Calculations on La2 O7 Te2 (331) (Fd3̄m, #227) with r²SCAN yield a γ_surf of 0.13 J/m^2.

With r²SCAN, we obtain for Al1 Pt1 Sm1 (112) (Pnma, #62) a γ_surf of 1.36 J/m^2.